{"formula": "lanthanum ruthenium germanide La3Ru4Ge4", "sg": "I-43m, No. 217", "xc": "DFT (r2SCAN)", "magnitude of CQ(Ru) [MHz]": 22.7, "highest zero-field quadrupole resonance frequency of the Ru nuclei [MHz]": 6.80, "principal EFG component Vzz at the Ge site [×10²¹ V/m²]": -9.65, "electric field gradient asymmetry η at the germanium nucleus": 0.00, "magnitude of CQ(Ge) [MHz]": 45.7, "highest zero-field quadrupole resonance frequency of the Ge nuclei [MHz]": 7.62}
{"formula": "Y4GeSbTe2", "sg": "P2/m, No. 10", "xc": "r²SCAN+rVV10", "bulk modulus B0 [GPa]": 66}
{"formula": "Ba2Pd intermetallic", "sg": "Pnma, No. 62", "xc": "DFT (r2SCAN)", "remark": "elastically unstable", "C44 [GPa]": 9.2, "C55 [GPa]": -0.8, "C66 [GPa]": 8.5}
{"formula": "Ce2AmBi3 intermetallic", "sg": "P-3m1, No. 164", "xc": "hybrid DFT (HSE06)", "theoretical energy band gap [eV]": 0.0}
{"formula": "Pd2La3B2N3", "sg": "I4/mmm, No. 139", "xc": "DFT (r2SCAN)", "reflectance at 450 nm [%]": 26, "reflectance at 550 nm [%]": 21, "reflectance at 633 nm [%]": 25, "reflectance at 650 nm [%]": 27}
{"formula": "Ho3Na3TeS8", "sg": "R-3m, No. 166", "xc": "DFT (r2SCAN)", "E_form [eV atom⁻¹]": -1.7}
{"formula": "La5Ga2Sn2 intermetallic", "sg": "Cmce, No. 64", "xc": "DFT (r2SCAN)", "average La Bader charge [e]": 1.32, "average Ga Bader charge [e]": -1.55, "average Sn Bader charge [e]": -1.75}
{"formula": "PtPd6Ca2SrB2", "sg": "R-3m, No. 166", "xc": "DFT (r2SCAN)", "C11 [GPa]": 195, "C12 [GPa]": 82.2, "C13 [GPa]": 65.9, "C33 [GPa]": 223, "C44 [GPa]": 34.7, "C14 [GPa]": 5.7}